Calculated properties

With transition-state theory on rev-vdW-DF2//r²SCAN+rVV10 (no better than guessing on published processes), we obtain for the initial uptake of MoCl5 after the inhibitor p-toluidine (100 Pa; a layer with a one-molecule gap in each cell wherever it stays) on bare W(110) versus amorphous Si3N4 with 4.3 NH2 and 4.3 NH per nm² (precursor at 10 Pa) (remark: this method missed its lab check on sticking probabilities; first steps on ideal surfaces, not a film's selectivity; one patch of a glass that a learned potential made; the slab has a lower form; this approach missed its lab check on selectivity; uptake on Si3N4 may be too high; uptake on W(110) may be too high) a log10 of the ratio of the uptake rate on W(110) to that on Si3N4 at 250 °C of 0.0 and a log10 of the ratio of the uptake rate on W(110) to that on Si3N4 at 400 °C of 0.5.
With HSE06-D3(BJ)//r²SCAN+rVV10, we obtain for the reaction O-H* + Hf(NMe2)4 → O-Hf(NMe2)3* + HNMe2 (Hf(NMe2)4 = tetrakis(dimethylamido)hafnium) at a full inhibitor layer of butanethiol (bound by BuSH + OH* → C4H9S* + H2O; 3.0 per nm²), less one molecule per cell, on hydroxylated monoclinic ZrO2(-111), with 4.5 bridging OH per nm² (1.33 nm² cell) (remark: not checked against measurements; an unconfirmed saddle) a transition-state energy relative to the separated reactants of -0.93 eV, an activation barrier relative to the adsorbed state of 0.70 eV and a TS energy on the inhibited surface relative to that on the uninhibited surface, each at its best site of 1.78 eV.